With HSE06, we obtain for a Mg-on-Cu substitution (site 5 of 5) in Pt4NiCu11 in Fmmm, orthorhombic (1 out of 22) a ΔE_sub of -1.16 eV.

With r2SCAN, we obtain for Cl at a substitutional site (site 2 of 2) in 4H-Ge (1 out of 72) (remark: doubtful) a ΔE_sub of 1.81 eV.

Calculations on a Cs-on-Ba substitution in Ba2Nb5O9 in P4/mmm, tetragonal (1 out of 4) with r2SCAN yield a ΔE_sub of 2.52 eV.

Calculations on Na substituting for Al in Pt2CuAl in P4/mmm (1 in 8) with MACE-MPA-0 (machine-learned potential) yield a ΔE_sub of 2.44 eV.

Calculations on a Hg-on-Zn substitution (site 1 of 4) in Cd2Zn4S3Se3 in Pm, monoclinic (1 out of 8) with LDA (remark: doubtful: it includes the strain energy of another functional's geometry) yield a ΔE_sub of 0.94 eV.

With MACE-MPA-0+D3(BJ) (machine-learned potential), we obtain for a Cd-on-Ga substitution (site 1 of 3) in ordered Ga0.5Al0.5As in P3m1, trigonal (1 out of 12) a ΔE_sub of 1.05 eV.

With HSE06, we obtain for a S-on-P substitution (next to 1 Al and 3 Ga) in ordered Ga3.5Al0.5N3P in P3m1, trigonal (1 out of 8) a ΔE_sub of -0.37 eV.

Calculations on a N-on-C substitution (4-fold site) in GeSi3C3Sn in Amm2, orthorhombic (1 out of 12) with HSE06 yield a ΔE_sub of -1.27 eV.

With MS-PBEl, we obtain for a Ta-on-Y substitution in Y2Pt3Cu in P6_3/mmc, hexagonal (1 out of 12) (remark: doubtful: it includes the strain energy of another functional's geometry) a ΔE_sub of 2.63 eV.

Calculations on an Au-on-Pd substitution in SrPd4Al8 in C2/m, monoclinic (1 out of 8) with r2SCAN yield a ΔE_sub of 0.88 eV.

With PBEsol, we obtain for As substituting for Te (next to 4 Hg) in CdHgSeTe in P-4m2 (1 in 8) a ΔE_sub of 0.91 eV.

With MACE-MPA-0 (machine-learned potential), we obtain for a Cl-on-S substitution (site 1 of 5) in CdZn5S5Se in Cm, monoclinic (1 out of 15) a ΔE_sub of -0.10 eV.